When a neutral Te vacancy (site 1 of 2) in Cd4SSeTe2 (Pm) (32-atom cell, from the pure elements) is calculated with PET-MAD-S 1.6 (machine-learned potential), the formation energy is 2.04 eV.

When a free-standing 2D crystal of CaH2O2 (#164) (thickness of 2 layers) is calculated with LDA, the electron affinity is 0.67 eV.

When the (110) face of B2 ZnAu (13.5 Å thick film) is calculated with GGA-PBEsol (remark: doubtful: it includes the strain energy of another functional's geometry), the surface energy is 1.12 J/m2.

We ran PBEsol+D3(BJ) on the (11-20) surface of Mg2HgZn2Te5 (R3m) (9.0 Å film) and found that its ionization energy is 5.40 eV.